Compound; Case; Functional; Remark; Result
wurtzite GaN; (v_Ga–Ca_Ga) defect complex, μ_tot(q = -2) = 2 μB, μ_tot(q = -3) = 1 μB; HSE06 + one-dimensional multiphonon theory; "one charge is never the lowest (negative U); the pair isn't bound at some charges; from an extrapolated curve; other routes probably dominate; such values missed their lab check badly, and real capture can be far faster"; "σ_p (direct multiphonon, 300 K, q = -3) 1.4e-23 cm²; σ_p (direct multiphonon, 150 K, q = -3) 6.4e-24 cm²; σ_p (direct multiphonon, 450 K, q = -3) 6.8e-23 cm²; nonradiative hole capture coefficient at 300 K, direct multiphonon emission, for a centre initially in charge state -3 1.4e-16 cm³/s; local Arrhenius activation energy of the cross-section for capturing a hole at charge -3, near 300 K 0.07 eV"
monoclinic Ga2O3; (v_Ga–Ca_Ga) defect complex, on Ga bonded to 4 O at 1.84 Å on average and Ga bonded to 6 O at 2.00 Å on average, magnetization 1 μB per cell at charge -1 and 0 μB per cell at charge -2; HISS + one-dimensional multiphonon theory with HSE06 coupling; "one charge is never the lowest (negative U); the host also self-traps holes; from an extrapolated curve; near or past the s-wave limit, so it only shows fast capture; such values missed their lab check badly, and real capture can be far faster"; σ_p (direct multiphonon, 300 K, q = -2) 9.9e-15 cm²